Simulation summary

According to B2GP-PLYP-D3(BJ)//ωB97X-D3(BJ), the gas-phase ion-pair formation e⁻ + HfCp(OMe)2 → HfCp(OMe)⁺ + OCH3⁻ + e⁻ (remark: not checked against measurements) has a 0 K thermochemical threshold energy of 9.45 eV.
At the r2SCAN-D4//ωB97X-D3(BJ) level, the gas-phase ion-pair formation e⁻ + SnCl3Br → SnCl2Br⁺ + Cl⁻ + e⁻ (remark: not checked against measurements) shows a 0 K thermochemical threshold energy of 8.48 eV.
At the CCSD(T)//ωB97X-D3(BJ) level, the gas-phase electron-impact dissociative ionization e + RhO(OH)2 → RhO(OH)⁺ + OH + 2e (remark: not checked against measurements; some of this molecule's thresholds have a large triples correction; spin-contaminated) shows a 0 K thermochemical threshold energy of 12.48 eV.
At the PBE0-D3(BJ)//ωB97X-D3(BJ) level, e + BHCl → Cl + BH+ + 2e (dissociative ionization, gas phase) (remark: not checked against measurements) shows a 0 K thermochemical threshold energy of 14.30 eV.
According to r2SCAN-D4//ωB97X-D3(BJ), the gas-phase dissociative ionization e⁻ + Ta(NtBu)F2 → Ta(NtBu)F + F⁺ + 2 e⁻ (remark: not checked against measurements) has a 0 K thermochemical threshold energy of 24.28 eV.
According to PBE0-D3(BJ)//ωB97X-D3(BJ), the gas-phase dissociative electron attachment e⁻ + HfH(NMe2)3 → Hf(NMe2)3⁻ + H (remark: not checked against measurements) has a 0 K thermochemical threshold energy of 3.31 eV.
According to r2SCAN-D4//ωB97X-D3(BJ), the gas-phase dissociative electron attachment e⁻ + Ta(SiMe3)Cl4 → TaCl4 + SiMe3⁻ (remark: not checked against measurements) has a 0 K thermochemical threshold energy of 1.31 eV.
According to CCSD(T)//ωB97X-D3(BJ), dissociative electron attachment to gas-phase BH2(NH2) yielding BH(NH2)⁻ + H (remark: not checked against measurements) has a 0 K thermochemical threshold energy of 4.60 eV.
According to PBE0-D3(BJ)//ωB97X-D3(BJ), Br⁻ production by DEA to gas-phase RhCl2Br with RhCl2 as the neutral fragment (remark: not checked against measurements; a ground state's spin is unsure) has a 0 K thermochemical threshold energy of -1.68 eV.
According to r2SCAN-D4//ωB97X-D3(BJ), the gas-phase dissociative electron attachment e⁻ + nPrOH → CH2CH2OH + CH3⁻ (parent molecule: 1-propanol) (remark: not checked against measurements) has a 0 K thermochemical threshold energy of 3.54 eV.
At the B2GP-PLYP-D3(BJ)//ωB97X-D3(BJ) level, the gas-phase dissociative ionization e⁻ + SiCl(NHMe) → Si(NHMe)⁺ + Cl + 2 e⁻ (remark: not checked against measurements) shows a 0 K thermochemical threshold energy of 11.04 eV.
According to ωB97M-V//ωB97X-D3(BJ), the gas-phase dissociative ionization e⁻ + Si(allyl)F3 → SiF3⁺ + allyl + 2 e⁻ (remark: not checked against measurements) has a 0 K thermochemical threshold energy of 12.68 eV.
At the ωB97M-V//ωB97X-D3(BJ) level, the gas-phase dissociative electron attachment e⁻ + MoO(acac) → MoO + acac⁻ (acac: acetylacetonato) (remark: not checked against measurements; a ground state's spin is unsure) shows a 0 K thermochemical threshold energy of 2.39 eV.
According to ωB97M-V//ωB97X-D3(BJ), Br⁺ fragment ion production via e⁻ + CHBr → CH + Br⁺ + 2e⁻ in the gas phase (remark: a ground state's spin is unsure) has a 0 K thermochemical threshold energy of 15.02 eV.
According to CCSD(T)//ωB97X-D3(BJ), the gas-phase dissociative electron attachment e⁻ + TiF2(NMe2) → TiF(NMe2)⁻ + F (remark: not checked against measurements; spin-contaminated) has a 0 K thermochemical threshold energy of 6.00 eV.
According to ωB97M-V//ωB97X-D3(BJ), the gas-phase dissociative ionization e⁻ + Sb(NMe2)3 → Sb(NMe2)2 + NMe2⁺ + 2 e⁻ (remark: not checked against measurements; a ground state's spin is unsure; the ion is taken intact, though it has a lower isomer) has a 0 K thermochemical threshold energy of 11.15 eV.
According to ωB97M-V//ωB97X-D3(BJ), the gas-phase dissociative ionization e⁻ + ZnMe(iPr) → ZnMe⁺ + iPr + 2 e⁻ (remark: not checked against measurements) has a 0 K thermochemical threshold energy of 9.90 eV.
According to ωB97M-V//ωB97X-D3(BJ), F⁻ production by DEA to gas-phase CF3CF2CHF2 with CF3CF2CHF as the neutral fragment (parent molecule: 1,1,1,2,2,3,3-heptafluoropropane) (remark: not checked against measurements) has a 0 K thermochemical threshold energy of 1.66 eV.
At the r2SCAN-D4//ωB97X-D3(BJ) level, the gas-phase dissociative electron attachment e⁻ + AlMe3(NHMe2) → AlMe2(NHMe2)⁻ + CH3 (remark: not checked against measurements) shows a 0 K thermochemical threshold energy of 3.29 eV.
According to B2GP-PLYP-D3(BJ)//ωB97X-D3(BJ), the gas-phase dissociative electron attachment e⁻ + GeCl3(OSiMe3) → GeCl2(OSiMe3) + Cl⁻ (remark: not checked against measurements) has a 0 K thermochemical threshold energy of 0.38 eV.
According to CCSD(T)//ωB97X-D3(BJ), electron-impact ion-pair formation from gas-phase Mn(OH) giving Mn⁺ + OH⁻ (remark: not checked against measurements) has a 0 K thermochemical threshold energy of 8.97 eV.
At the ωB97M-V//ωB97X-D3(BJ) level, dissociative electron attachment to gas-phase SiFBrI2 yielding SiFBrI⁻ + I (remark: not checked against measurements) shows a 0 K thermochemical threshold energy of -0.14 eV.
According to r2SCAN-D4//ωB97X-D3(BJ), the gas-phase dissociative ionization e⁻ + SbH2I → SbH2 + I⁺ + 2 e⁻ (remark: not checked against measurements) has a 0 K thermochemical threshold energy of 12.47 eV.
According to B2GP-PLYP-D3(BJ)//ωB97X-D3(BJ), Cl⁻ production by DEA to gas-phase SbFCl with SbF as the neutral fragment (remark: not checked against measurements) has a 0 K thermochemical threshold energy of -0.23 eV.
At the ωB97M-V//ωB97X-D3(BJ) level, H⁻ production by DEA to gas-phase LuH2 with LuH as the neutral fragment (remark: not checked against measurements) shows a 0 K thermochemical threshold energy of 1.45 eV.
According to CCSD(T)//ωB97X-D3(BJ), the gas-phase dissociative ionization e⁻ + AlCpH2 → AlH2⁺ + Cp + 2 e⁻ (remark: not checked against measurements) has a 0 K thermochemical threshold energy of 10.51 eV.
According to CCSD(T)//ωB97X-D3(BJ), the gas-phase ion-pair formation e⁻ + Sb(OH)3 → Sb(OH)2⁺ + OH⁻ + e⁻ (remark: not checked against measurements) has a 0 K thermochemical threshold energy of 9.51 eV.
At the PBE0-D3(BJ)//ωB97X-D3(BJ) level, the gas-phase dissociative ionization e⁻ + CF3CH=CF2 → CF3CCF2⁺ (rearranged) + H + 2 e⁻ (parent molecule: 1,1,3,3,3-pentafluoropropene) shows a 0 K thermochemical threshold energy of 12.52 eV.
At the ωB97M-V//ωB97X-D3(BJ) level, the gas-phase dissociative electron attachment e⁻ + MoO(acac)2 → Mo(acac)2⁻ (rearranged) + O (acac: acetylacetonato) (remark: not checked against measurements; a ground state's spin is unsure) shows a 0 K thermochemical threshold energy of 5.55 eV.
According to PBE0-D3(BJ)//ωB97X-D3(BJ), the gas-phase dissociative electron attachment e⁻ + SnMeBr → SnMe⁻ + Br (remark: not checked against measurements) has a 0 K thermochemical threshold energy of 2.53 eV.
At the CCSD(T)//ωB97X-D3(BJ) level, the gas-phase dissociative ionization e⁻ + IrCl3(OH) → IrCl3 + OH⁺ + 2 e⁻ (remark: not checked against measurements) shows a 0 K thermochemical threshold energy of 15.41 eV.
At the r2SCAN-D4//ωB97X-D3(BJ) level, the gas-phase dissociative electron attachment e⁻ + BMe(NMe2)2 → BMe(NMe2) + NMe2⁻ (remark: not checked against measurements) shows a 0 K thermochemical threshold energy of 3.84 eV.